Computed values

1. BiRhBr6, sheet: HSE06 hybrid DFT ionization potential (IP) 7.25 eV
2. HfZr2Au2NiAl3 (Amm2): DFT-LDA density of states within about 0.4 eV of the Fermi energy 0.493 states/eV per atom
3. Hf2NbAg intermetallic (P4/mmm), (110) slab, 4.8 Å film: HSE06 hybrid DFT calculated band-gap energy 0.00 eV
4. α-quartz GeO2(10-11) surface, 13.8 Å film: r2SCAN meta-GGA EA 6.79 eV
5. manganese aluminum boride MnAlB (C2/m): DFT (PBEsol) bulk modulus K 197 GPa
6. Mg2Sc2Ag3Zn intermetallic (P-4m2): DFT-LDA density of states within about 0.4 eV of the Fermi energy 0.598 states/eV per atom
7. ZrInSn2 intermetallic (P4/mmm), (110) slab, 8.2 Å film: r2SCAN meta-GGA electron work function 4.03 eV
8. niobium silicide Nb5Si3 (P6_3/mcm), point defect Re_Si, 1 in 12: DFT (PBEsol) density of states within about 0.4 eV of the Fermi energy 0.716 states/eV per atom
9. Mg3Y3IrZn2 intermetallic (P-62m): r²SCAN+SOC (remark: doubtful: it includes the strain energy of another functional's geometry) ΔE_f -0.41 eV atom⁻¹
10. MoFeRh14 intermetallic (P4/mmm), point defect Pd_Rh (site 2 of 5), 1 in 28: r²SCAN+rVV10 ΔE_sub -0.04 eV
11. scandium cadmium selenide Sc2CdSe4 (I4_1/amd), point defect Pb_Sc, 1 in 8: DFT (PBEsol) a-axis length 7.942 Å, lattice parameter c 11.27 Å, avg. dopant–NN distance (6 neighbors) 2.888 Å, volume change per atom 2.019 %
12. indium gallium aluminum antimonide In3GaAl4Sb8 (Pm), point defect Sb_In⁰ (site 2 of 3), 32-atom cell, from the pure elements: MS0 (remark: doubtful: it includes the strain energy of another functional's geometry) defect formation energy 1.58 eV
13. Cu2Al5 (R-3m), In substituting for Al (next to 12 Al), 1 in 35: PET-OMAD-S (machine-learned potential) ΔE_sub 0.78 eV
14. ordered Ge1.5Si1.5C2 (Imm2), point defect In_Ge (site 1 of 3), 1 in 15: r2SCAN meta-GGA ΔE_sub 0.28 eV
15. TlGeSbBr6 (P312), (11-20) surface, 10.7 Å film: DFT (PBEsol) surface energy 0.14 J/m^2
16. MnCr2TeO8 (Cmmm), point defect Mn_Cr⁰, 24-atom cell: r2SCAN meta-GGA (remark: not the ground state; doubtful: the average over energy may be far from the value at the Fermi level itself, and can even change the other way) spin polarization P close to the Fermi level 94.22 %
17. La2Ir intermetallic (P-3m1), (10-10) slab, 14.6 Å film: rev-vdW-DF2 density of states within about 0.2 eV of the Fermi energy 1.013 states/eV per atom
18. NiCuSn6 intermetallic (R-3), point defect Co_Ni, 1 in 4: r2SCAN meta-GGA a-axis length 6.210 Å, lattice parameter c 16.52 Å, avg. dopant–NN distance (6 neighbors) 2.502 Å, volume change per atom 0.068 %
19. Ir2CoPt intermetallic (R3m), (11-20) slab, 8.1 Å film: HSE06 hybrid DFT magnetic moment per atom 0.84 μB per atom
20. BaBiBO4 (C2/m), point defect V_Bi⁰, 42-atom cell, from the pure elements: optB88-vdW (remark: doubtful: it includes the strain energy of another functional's geometry) defect formation energy 5.65 eV
21. Ba3LaO4 (C2/m): r2SCAN meta-GGA a-axis length 12.76 Å, unit-cell edge length b 3.808 Å, lattice parameter c 6.682 Å, crystal density 6.401 g/cm3, mean nearest-neighbour (NN) spacing 2.586 Å, angle β between the conventional lattice vectors a and c 100.7 deg
22. potassium gold selenide KAuSe (Cmcm), (010) slab, 16.3 Å film: optPBE-vdW ionization potential (IP) 4.53 eV
23. YZrBi intermetallic (P4/nmm), (100) slab, 10.8 Å film: r2SCAN meta-GGA electron work function 3.61 eV
24. CaGaAlS4 (C2/c), Co substituting for Ga, 1 in 6: DFT-LDA (remark: doubtful: it includes the strain energy of another functional's geometry) ΔE_sub 2.18 eV